Computed values

- InAlO3 in Cm: PBEsol atomic volume 11 Å3/atom
- Ga2AlPAs2 in Imm2: PBEsol+D3 CBM effective mass 0.07 m0
- HfZrSe4 in P21/m, -3% uniaxial strain along [100]: PBEsol directionally averaged hole effective mass (harmonic mean) 0.270 m0
- ThNi$_2$H$_2$ in No. 191: SevenNet-0 (machine-learned potential) (remark: without LO-TO splitting) highest Γ-point phonon frequency 777 1/cm
- K$_5$AgSe$_3$ in No. 189, biaxial ε$_∥$ = -0.75%, (0001) plane: PET-OMat-S (machine-learned potential) atomic volume 37 Å3/atom
- AlGa3O6 in R3, on the lattice of Sc3AlO6: LDA CBM effective mass 0.21 m0
- Ba$_2$InNbO$_6$ (barium indium niobate) in No. 123, biaxial ε$_∥$ = +3%, (001) plane: PBEsol energy relative to the unstrained structure 23.94 meV per atom, mean biaxial stress (tension positive) 8.487 GPa
- W$_6$C$_5$ in No. 12, [100] axis strained uniaxially by +1%: LDA atomic volume 11 Å3/atom